Computed values

gaseous BCl(NMe3) (name: chloro(trimethylamine)boron) was studied in binary-encounter-Bethe (BEB) theory on Hartree-Fock orbitals with an ωB97M-V threshold (remark: not checked against measurements), where its maximum total EI cross section equals 15.9 Å² and its electron impact energy at maximum σ$_{ion}$ equals 72 eV.
Within binary-encounter-Bethe (BEB) theory on Hartree-Fock orbitals with an ωB97M-V threshold, gaseous Ru(CO)5 (name: pentacarbonylruthenium) (remark: not checked against measurements; Hartree-Fock's electronic state may differ from DFT's) is found to have a maximum total EI cross section of 17.3 Å² and an electron impact energy at maximum σ$_{ion}$ of 94 eV.
gaseous SiMeBr3 (name: tribromo(methyl)silane) was studied in binary-encounter-Bethe (BEB) theory on Hartree-Fock orbitals with an ωB97M-V threshold (remark: not checked against measurements), where its maximum total EI cross section equals 16.8 Å² and its electron impact energy at maximum σ$_{ion}$ equals 65 eV.
Within binary-encounter-Bethe (BEB) theory on Hartree-Fock orbitals with an ωB97M-V threshold, gaseous Co(CO)(NO)(CNMe) (name: carbonyl(methyl isocyanide)(nitrosyl)cobalt) (remark: not checked against measurements; its ionization threshold is unsure; Hartree-Fock's electronic state may differ from DFT's; spin-contaminated) is found to have a maximum total EI cross section of 13.5 Å² and an electron impact energy at maximum σ$_{ion}$ of 97 eV.
gaseous ZrO2 (name: zirconium dioxide) was studied in binary-encounter-Bethe (BEB) theory on Hartree-Fock orbitals with an ωB97M-V threshold (remark: not checked against measurements; Hartree-Fock's electronic state may differ from DFT's), where its maximum total EI cross section equals 8.06 Å² and its electron impact energy at maximum σ$_{ion}$ equals 84 eV.
Within binary-encounter-Bethe (BEB) theory on Hartree-Fock orbitals with an ωB97M-V threshold, gaseous BMe2F (name: fluorodimethylborane) (remark: not checked against measurements) is found to have a maximum total EI cross section of 8.22 Å² and an electron impact energy at maximum σ$_{ion}$ of 84 eV.
gaseous PdCp(OH) (name: (cyclopentadienyl)(hydroxo)palladium) was studied in binary-encounter-Bethe (BEB) theory on Hartree-Fock orbitals with an ωB97M-V threshold (remark: not checked against measurements; Hartree-Fock's electronic state may differ from DFT's; a ground state's spin is unsure), where its maximum total EI cross section equals 17.0 Å² and its electron impact energy at maximum σ$_{ion}$ equals 82 eV.
Within binary-encounter-Bethe (BEB) theory on Hartree-Fock orbitals with an ωB97M-V threshold, gaseous RhF(CO)2 (name: dicarbonylfluororhodium) (remark: not checked against measurements; Hartree-Fock's electronic state may differ from DFT's) is found to have a maximum total EI cross section of 10.7 Å² and an electron impact energy at maximum σ$_{ion}$ of 100 eV.
Within binary-encounter-Bethe (BEB) theory on Hartree-Fock orbitals with an ωB97M-V threshold, gaseous GeH2(OH) (name: dihydrido(hydroxo)germanium) (remark: not checked against measurements) is found to have a maximum total EI cross section of 5.87 Å² and an electron impact energy at maximum σ$_{ion}$ of 71 eV.
gaseous RhCp(C2H4)(CO) (name: carbonyl(cyclopentadienyl)(ethylene)rhodium) was studied in binary-encounter-Bethe (BEB) theory on Hartree-Fock orbitals with an ωB97M-V threshold (remark: not checked against measurements; Hartree-Fock's electronic state may differ from DFT's), where its maximum total EI cross section equals 23.4 Å² and its electron impact energy at maximum σ$_{ion}$ equals 79 eV.
Within binary-encounter-Bethe (BEB) theory on Hartree-Fock orbitals with an ωB97M-V threshold, gaseous WH2 (name: tungsten dihydride) (remark: not checked against measurements; Hartree-Fock's electronic state may differ from DFT's) is found to have a maximum total EI cross section of 7.07 Å² and an electron impact energy at maximum σ$_{ion}$ of 60 eV.
Within binary-encounter-Bethe (BEB) theory on Hartree-Fock orbitals with an ωB97M-V threshold, gaseous GaMe2(OMe) (name: methoxodimethylgallium) (remark: not checked against measurements) is found to have a maximum total EI cross section of 13.1 Å² and an electron impact energy at maximum σ$_{ion}$ of 80 eV.
gaseous GeEt2 (name: diethylgermanium) was studied in binary-encounter-Bethe (BEB) theory on Hartree-Fock orbitals with an ωB97M-V threshold (remark: not checked against measurements), where its maximum total EI cross section equals 15.3 Å² and its electron impact energy at maximum σ$_{ion}$ equals 67 eV.
gaseous BO2 (name: boron dioxide) was studied in binary-encounter-Bethe (BEB) theory on Hartree-Fock orbitals with an ωB97M-V threshold (remark: not checked against measurements), where its maximum total EI cross section equals 3.72 Å² and its electron impact energy at maximum σ$_{ion}$ equals 102 eV.
Within binary-encounter-Bethe (BEB) theory on Hartree-Fock orbitals with an ωB97M-V threshold, gaseous MoOCl(NEtMe) (name: chloro(ethylmethylamido)oxomolybdenum) (remark: not checked against measurements; its ionization threshold is unsure; Hartree-Fock's electronic state may differ from DFT's; a ground state's spin is unsure) is found to have a maximum total EI cross section of 18.1 Å² and an electron impact energy at maximum σ$_{ion}$ of 80 eV.
Within binary-encounter-Bethe (BEB) theory on Hartree-Fock orbitals with an ωB97M-V threshold, gaseous ZrCl3(acac) (name: (acetylacetonato)trichlorozirconium) (remark: not checked against measurements; Hartree-Fock's electronic state may differ from DFT's) is found to have a maximum total EI cross section of 25.4 Å² and an electron impact energy at maximum σ$_{ion}$ of 79 eV.